{"formula": "amorphous phase of InGaZnO₄ (270 K/ps quench)", "case": "In atom (with a share of the trapped electrons; neighbours O at 2.22, 2.25, 2.25, 2.28 and 2.30 Å; nearest metal Ga at 2.92 Å; 1.92 Å from the defect) at an O vacancy (charge 0; the missing O was bonded to 1 In, 1 Ga and 2 Zn; nearest metals Ga at 1.5 Å, In at 1.9 Å, Zn at 2.2 Å, Zn at 2.5 Å and In at 3.5 Å)", "xc": "r2SCAN", "remark": "such values missed their lab check, which had only other elements; a learned potential made the glass", "¹¹⁵In quadrupolar coupling constant C_Q [MHz]": -128, "ηQ": 0.31}